Computed values

4H-SiC, Ca_Si, +1 charge state with 3 unpaired electrons, at the Si k site of the 4H polytype, orientationally averaged, excluding scattering by free carriers by HSE06 (partly with r²SCAN force constants) + T-matrix and Boltzmann transport (remark: the same calculation in r2SCAN missed its lab check on dopants that give free carriers; the defect's scattering is probably a little low; leaves out scattering by the defect's spin or reorientation; from a small supercell, whose images affect the defect strongly) → defect concentration giving Δκ_L/κ_L,0 = −10% at room temperature 1.2e+18 cm^-3, defect concentration giving Δκ_L/κ_L,0 = −50% at room temperature 3.6e+19 cm^-3
Ga on B's site beside a vacancy of N in free-standing monolayer h-BN by rev-vdW-DF2 (remark: the conduction band edge is a weakly bound state; such values missed their lab check) → (0/+) donor level below the conduction band 3.27 eV, (-/0) acceptor level below the conduction band 1.10 eV
the gas-phase dissociation ZnMeEt⁺ → ZnEt + CH3⁺ by ωB97M-V//ωB97X-D3(BJ) (remark: not checked against measurements) → dissociation energy at 0 K 4.38 eV
4-layer WSe₂ nanosheet with AbA–BcB–AbA–BcB interlayer registry, site order: bottom to top, uppercase = anion by optB86b-vdW (remark: not checked against measurements) → a (fixed at the monolayer value) 3.297 Å, interlayer binding energy E_b per interface 24.79 meV Å⁻², ΔV (top vacuum − bottom vacuum) -50.5 mV, perpendicular 2D polarization P_⊥ (positive from bottom to top) -0.447 pC/m
bare Ir(111) slab, Zr atom (bonded to 3 N and 5 C) of intact adsorbed ZrCp(NMe2)3, adsorbed at a surface density of 0.98 × 10¹⁴ per cm² by RPBE ΔSCF on r²SCAN+rVV10 geometries (remark: its lab check passed, but had no case like this; its calibration, in a metal, may not carry over; at best metastable, as a reacted form is lower; less sure for a transition metal in a compound) → Zr 3d5/2 binding energy (referenced to the Fermi level, calibrated to one measured line) 180.51 eV
amorphous SiO₂ with 4.1 OH per 100 Å² of surface, reaction WF6 → WF5* + F* at a full inhibitor layer of bis(dimethylamino)dimethylsilane (bound by SiMe2(NMe2)2 + H* → SiC4H12N* + C2H7N; 2.1 per nm²), less one molecule per cell,, 1.45 nm² supercell by optB88-vdW//r²SCAN+rVV10 (remark: not checked against measurements; one patch of a glass that a learned potential made; the reference layer relaxed to a lower form; the slab has a lower form) → apparent barrier (transition state vs. separated reactants) 1.23 eV, energy barrier with respect to the adsorbed state 1.81 eV, ΔE‡ shift of the TS level by the inhibitor (inhibited − uninhibited, best site on each) 0.84 eV
hydroxylated monoclinic ZrO2(-111), with 4.5 bridging OH per nm², reaction O-Zr(C5H5)(NMe2)2* + O3 → O-Zr(NMe2)2(C5H5O3)* (oxidant's insertion; following O-H* + ZrCp(NMe2)3 → O-Zr(C5H5)(NMe2)2* + HNMe2; the grafted Zr is bonded to two O of the surface), 1.33 nm² cell by HSE06-D3(BJ)//r²SCAN+rVV10 (remark: not checked against measurements) → energy of reaction, from isolated reactants to product -1.19 eV
aqueous cleavage of the Si-O bond of Si(OH)3-OH by HF2⁻ with NH4⁺, microsolvated by 3 additional H2O, c(preassociated etchant) = 1 mol/L, associative path by r²SCAN-D4/SMD//B3LYP-D4 (remark: this method missed its lab check) → overall free-energy barrier ΔG‡ (25 °C, largest climb from the reactants or any earlier minimum) 40.8 kJ mol⁻¹, log10 of the Eyring rate constant per bond (s⁻¹) at 25 °C and 1 M preassociated etchant 5.7
Mo [Im-3m], free-standing 1.1 nm thick (100) film, 7 atomic layers by r²SCAN (remark: magnetic here, unlike the bulk, perhaps spuriously) → separation of atomic planes 1 and 2 from the top after relaxation 1.394 Å, separation of atomic planes 2 and 3 from the top after relaxation 1.610 Å, separation of atomic planes 3 and 4 from the top after relaxation 1.572 Å
MoSi₂ [I4/mmm, tetragonal], free-standing 0.44 nm diameter [001] nanowire, 9 atoms per unit cell, composition Mo₃Si₆, T = 300 K, transport along the wire axis by RPBE on rescaled r²SCAN geometries (remark: not checked against measurements; partly reconstructed from the ideal cut) → Sharvin conductance at a Fermi-level offset of -0.2 eV 2.38 G₀, Sharvin conductance at a Fermi-level offset of -0.1 eV 1.92 G₀, Sharvin conductance at a Fermi-level offset of +0.1 eV 1.54 G₀, Sharvin conductance at a Fermi-level offset of +0.2 eV 1.51 G₀
gas-phase dissociative electron attachment e⁻ + SiCl2(OiPr) → SiCl2⁻ + OiPr by r²SCAN-D4//ωB97X-D3(BJ) (remark: not checked against measurements) → E_th (thermochemical, 0 K) 1.88 eV
bare silicon (001) surface with a 2×1 reconstruction, band of the symmetric Ge-H stretch of GeH2 bonded to Ge and Si (one mode per cell) at the reacting site after the step Ge2H6(g) → Ge2H5* + H* (at neighbouring atoms of two dimers in one row (bare Si and bare Si)), cell area 2.4 nm² by rev-vdW-DF2 (remark: the product may have lower forms) → average length of the bonds undergoing the stretching vibration 1.542 Å